Simulation summary

Formula	System	Method	m(SiF<sub>3</sub>) within the atomic spheres at t = 14.8 fs [μB]	m(SiF<sub>3</sub>) within the atomic spheres at t = 31.3 fs [μB]	m(SiF<sub>3</sub>) within the atomic spheres at t = 50.8 fs [μB]	m(SiF<sub>3</sub>) within the atomic spheres at t = 73.3 fs [μB]	m(SiF<sub>3</sub>) within the atomic spheres at t = 101.8 fs [μB]
H/Si(110) (initially one H atop each surface Si) with 2.4 × 10¹⁴ cm⁻² of added HF	recoil ejection of SiF3 from the surface, kick along the outward normal to the group SiF3 as a whole, which has 1 Si-Si bond to the surface and whose Si lies 0.95 Å below the highest atom, 1.25 nm² cell at 0 K, one trajectory after a recoil of 5.433 eV	r²SCAN molecular dynamics	0.00	0.00	0.00	0.00	0.35